According to HISS, V_O + S near the interface of a-SiO2 on a-InGaZnO4 (3.3 Å into the a-InGaZnO4 from interface 1) (remark: one site in one model; the glass itself may hold the carrier; the passivant doesn't stay bonded at the defect; includes a wider rearrangement of the stack; an unsure charge correction; the same calculation in HSE06 missed its lab check) has a (+6/0) charge transition level above the VBM of amorphous InGaZnO4 of 3.05 eV.